When trigonal elemental selenium [P3₁21, no. 152] (shear strain of +1.5% between the [11-20] and [0001] directions) is calculated with mBJ (remark: doubtful), the hole effective mass mh* harmonically averaged over directions is 0.603 m0. When unstrained Se (trigonal, P3121) is measured, the hole mass is 1.4 m_e (density-of-states).
When dreyerite (bismuth vanadium tetraoxide) (biaxially strained by -1.6% in the (100) plane) is calculated with r2SCAN meta-GGA, the hole effective mass mh* harmonically averaged over directions is 0.713 m0, the elastic strain energy is 7.552 meV atom⁻¹ and the mean in-plane stress σ∥ (positive = tensile) is -5.158 GPa.
We ran HLE16 on C6Cl4O2 [P21/c] (at 1.5 GPa) (remark: doubtful) and found that its hole effective mass mh* harmonically averaged over directions is 3.223 m0.
When C₂₀H₈S₂ [P2₁/c, no. 14] (under 1.5 GPa pressure) is calculated with DFT-LDA (remark: doubtful), the hole effective mass mh* harmonically averaged over directions is 3.393 m0.
When Ta3NbO10 [Cm] (+1.6% biaxial strain in the (001) plane, other dimensions held) is calculated with vdW-DF-cx (remark: doubtful), the hole effective mass mh* harmonically averaged over directions is 2.229 m0.
When BaBi₂Sc₂O₇ [R32, no. 155] is calculated with GGA-PBEsol, the hole effective mass mh* harmonically averaged over directions is 2.717 m0.
When europous iodide [Pnma, no. 62] is calculated with HSE06 hybrid DFT, the hole effective mass mh* harmonically averaged over directions is 2.138 m0 and the maximum local spin moment is 6.963 Bohr magnetons.
We ran GGA-PBEsol on chalcopyrite silver thioaluminate and found that its hole effective mass mh* harmonically averaged over directions is 0.695 m0.
When Li2SiSeO6 [R3] (on the lattice of Li2SiTeO6) is calculated with mBEEF, the hole effective mass mh* harmonically averaged over directions is 3.087 m0.
When Ba₄Zr₃TiO₁₂ [P4/mmm, no. 123] (under 6 GPa pressure) is calculated with r2SCAN+rVV10 (remark: doubtful), the hole effective mass mh* harmonically averaged over directions is 1.427 m0.
We ran GGA-PBEsol on Sr2Ca4SeTe5 [C2/m] (+1% uniaxial strain along [010]) and found that its hole effective mass mh* harmonically averaged over directions is 0.335 m0, its elastic strain energy is 0.504 meV atom⁻¹ and its σ (uniaxial, tension positive) is 0.533 GPa.
When Zn₄SeTe₂S [Cm, no. 8] (+1.6% [001] uniaxial strain) is calculated with SG4, the hole effective mass mh* harmonically averaged over directions is 0.252 m0, the elastic strain energy is 1.220 meV atom⁻¹ and the σ (uniaxial, tension positive) is 1.095 GPa.
When carbon diselenide [P4₂/mnm, no. 136] (under 3 GPa pressure) is calculated with DFT-LDA (remark: doubtful), the hole effective mass mh* harmonically averaged over directions is 0.585 m0.
We ran PBEsol+D3 on CuAlTe2 [I-42d] (-2.25% uniaxial strain along [001], other dimensions held) and found that its hole effective mass mh* harmonically averaged over directions is 0.257 m0.
When C₁₃H₁₀N₄Te₅ [C2, no. 5] is calculated with rVV10, the hole effective mass mh* harmonically averaged over directions is 1.116 m0.
We ran mBJ on KNCO [R3m, no. 160] (remark: doubtful) and found that its hole effective mass mh* harmonically averaged over directions is 4.945 m0.
We ran GGA-PBEsol on BAlN2 [Pca21] (-1.5% biaxial strain in the (001) plane) and found that its hole effective mass mh* harmonically averaged over directions is 0.673 m0, its elastic strain energy is 7.066 meV atom⁻¹ and its mean in-plane stress σ∥ (positive = tensile) is -9.675 GPa.
When Sr₂TiPtO₆ [I4/m, no. 87] is calculated with r2SCAN meta-GGA (remark: doubtful), the hole effective mass mh* harmonically averaged over directions is 1.853 m0.
When hexagonal yttrium sesquioxide [P-3m1, no. 164] (-1.2% [1-100] uniaxial strain) is calculated with r2SCAN meta-GGA, the hole effective mass mh* harmonically averaged over directions is 0.943 m0, the elastic strain energy is 0.636 meV atom⁻¹ and the σ (uniaxial, tension positive) is -1.165 GPa.
We ran WC on Ba₃Sc₂Bi₄ [C2/m, no. 12] and found that its hole effective mass mh* harmonically averaged over directions is 0.539 m0.
When Na₂TeCl₄Br₂ [I4/mmm, no. 139] is calculated with GGA-PBEsol (remark: doubtful), the hole effective mass mh* harmonically averaged over directions is 1.387 m0.
When C12H4P2Se2 [P-1] is calculated with r2SCAN+rVV10 (remark: doubtful), the hole effective mass mh* harmonically averaged over directions is 1.843 m0.
We ran GGA-PBEsol on Tl2TeO4 [I4/mmm] and found that its hole effective mass mh* harmonically averaged over directions is 0.843 m0, its GH is 19.37 GPa, its Young's modulus (Voigt–Reuss–Hill average) is 52.25 GPa, its C11 is 180.8 GPa and its C12 is 18.91 GPa.
We ran GGA-PBEsol on Mg₄Zn₃CdSe₈ [C2, no. 5] and found that its hole effective mass mh* harmonically averaged over directions is 0.355 m0.